Computed values

nickel orthotellurate (P21/c) was studied in r2SCAN+U, where its shear modulus G equals 86.9 GPa, its elastic modulus equals 221 GPa, its Poisson ratio (ν) equals 0.27, its D_calc equals 6.42 g/cm^3, its bulk modulus equals 155 GPa and its universal anisotropy equals 0.20.

the yttrium manganese germanide YMn6Ge6 (P6/mmm) was studied in DFT (r2SCAN), where its maximum ρλ over the transport axes equals 92.2 ×10⁻¹⁶ Ω m².

NaAm3TaO6 (R-3c) was studied in DFT (r2SCAN), where its ⟨V_Bader⟩(Na) equals 7.6 Å³, its ⟨V_Bader⟩(Am) equals 20.2 Å³, its ⟨V_Bader⟩(Ta) equals 9.2 Å³ and its ⟨V_Bader⟩(O) equals 13.0 Å³.

Within r2SCAN+U+rVV10, cesium manganese bromide (P63/mmc) is found to have a ⟨V_Bader⟩(Cs) of 38.2 Å³, a ⟨V_Bader⟩(Mn) of 11.9 Å³ and a ⟨V_Bader⟩(Br) of 36.5 Å³.